crystal; case; method; remark; log10 of the uptake rate on oxidised Mo over that on HfO2 (250 °C); log10 of the uptake rate on oxidised Mo over that on HfO2 (400 °C)
amorphous MoO3 with 4.1 OH per nm² (a model of molybdenum's native oxide) versus amorphous HfO2 with 6.7 OH per nm²; "initial uptake of MoO2Cl2 after the inhibitor butanethiol (100 Pa; a layer with a one-molecule gap in each cell wherever it stays), precursor at 10 Pa"; transition-state theory on HSE06-D3(BJ)//r2SCAN+rVV10 (no better than guessing on published processes); "r2SCAN+rVV10 missed its lab check on sticking probabilities; first steps on ideal surfaces, not a film's selectivity; one patch of a glass that a learned potential made; this approach missed its lab check on selectivity; uptake on oxidised Mo is rough"; -3.9; -3.8